Computed values

r2SCAN+rVV10 run on tetragonal ordered Cs0.5K0.5YbP [#99] finished: calculated least direct gap = 0.09 eV, calculated band gap with spin-orbit coupling = 0.00 eV
HSE06 run on K2CaMnI6 [R-3] finished: calculated least direct gap = 4.29 eV, calculated band gap with spin-orbit coupling = 4.05 eV
HSE06 run on monoclinic Bi2AcRb3S6 [#12] finished: calculated least direct gap = 3.01 eV, calculated band gap with spin-orbit coupling = 2.34 eV, calculated least direct gap with spin-orbit coupling = 2.34 eV
HSE06 run on LiCaWF8 [I-4] finished: calculated least direct gap = 3.49 eV
HSE06 run on monoclinic Co3SrO6 [#12] finished: calculated least direct gap = 2.80 eV
HSE06 run on monoclinic PbKCs2F8 [#10] finished: calculated least direct gap = 4.11 eV, calculated band gap with spin-orbit coupling = 4.10 eV
HSE06 run on Li2PuCl8 [C2/m] finished: calculated least direct gap = 2.57 eV
HSE06 run on monoclinic PuNa2Rb2Se4 [#12] finished: calculated least direct gap = 1.44 eV